Simulation summary

Compound	Case	Theory	Remark	Zinc 2p core-level binding energy minus its mean value in the film without defects [eV]
a-InGaZnO4	Zn atom (neighbours O at 1.91, 2.01, 2.07 and 2.34 Å; nearest metal Ga at 2.98 Å; 2.04 Å from the defect) at an O vacancy (charge +2; the missing O was bonded to 1 In, 1 Ga and 1 Zn; nearest metals Zn at 2.0 Å, Ga at 2.3 Å, In at 2.5 Å, Ga at 3.1 Å and Ga at 3.3 Å)	LAK ΔSCF on r2SCAN geometries	not checked against measurements; a learned potential made the glass; without the cell's charged background, about 0.2 eV higher per unit of positive charge	0.79